Simulation summary

## Pm3̄m TiTc(111) on top of F4̄3m ZnS(111)A, lattice match 2
r2SCAN+rVV10 results
smallest cross-interface atomic separation: 2.35 angstrom
interface dipole potential step ΔV: 0.759 eV